Computed values

AlO6Si2 (C222), neutral H in an interstitial position, pure-element reservoirs, 36-atom supercell / PBEsol / formation energy -1.64 eV
Sb2SSeTe, neutral Se vacancy in a sheet, 20-atom cell / HSE06 / electron affinity 4.21 eV
Ge2Ni2Np(100) (I4/mmm), t_film = 4.0 Å / HSE06 (remark: not the ground state) / theoretical band gap 0.00 eV
GeTiV (I4/mmm) / LDA (remark: doubtful: it includes the strain energy of another functional's geometry) / formation energy -0.63 eV per atom
ordered In0.5Al0.5P0.5Sb0.5 (P3m1), neutral Sb antisite on the In site, 36-atom simulation cell / vdW-DF3-opt1 / density of states within about 0.4 eV of the Fermi level 0.135 states/eV per atom
Nb4Ni3PtSi8 (I-42m) / SOGGA / volume 13.8 Å³ per atom
1T-palladium ditelluride, Cd-on-Pd substitution, 5.56% Cd doping / HSE06 / density of states within about 0.4 eV of the Fermi level 0.378 states/eV per atom
Ge2Nb2Ni (C2/m) / PET-OMat-S (machine-learned potential) / shear modulus (Hill average) 74.70 GPa / Young's modulus (Hill average) 196.1 GPa / Poisson's ratio (Hill average) 0.312 / longitudinal speed of sound in a polycrystal 5.721 km/s / transverse speed of sound in a polycrystal 2.988 km/s / elastic Debye temperature 399.4 K
ordered Cd0.5Zn0.5S0.75Se0.25 (P2), Sb-on-Se substitution, 1 out of 4 / r2SCAN / theoretical widest gap near the Fermi level 0.796 eV / theoretical gap between filled and empty levels 0.323 eV
NiY2Zn(110) (P4/mmm), t_film = 12.1 Å / PBEsol / work function 3.39 eV
HfS4Se4Sn3 (Cm), two-dimensional (2D) nanosheet, layer count 1 / rVV10 (remark: doubtful) / electron affinity 6.01 eV
CsTe (Pbam), Se-on-Te substitution, 1 out of 16 / HSE06 / theoretical widest gap near the Fermi level 1.837 eV / theoretical gap between filled and empty levels 1.837 eV
AsBi3F4Sr4Zn4 (I4mm) / r2SCAN / formation energy -1.91 eV per atom
Pd5Rh(101) (P4/mmm), t_film = 5.3 Å / SevenNet-l3i5 (machine-learned potential) / surface energy 1.21 J/m²
Pd13Te3 (Fd-3m), Ni substituting for Pd (next to 1 Te), 1 in 26 / HISS / density of states within about 0.4 eV of the Fermi level 0.404 states/eV per atom
Hf2Rh3Ti(101) (P4/mmm), t_film = 8.8 Å / PBEsol / density of states within about 0.2 eV of the Fermi level 0.909 states/eV per atom